Computed values

According to DFT (PBE), TaMoN₂ (P4/mmm) has a mean Fermi velocity of 5.913 10⁵ m/s. According to DFT (LDA), cadmium (Cd) (Fm3̄m) (remark: doubtful) has a mean Fermi velocity of 13.45 10⁵ m/s.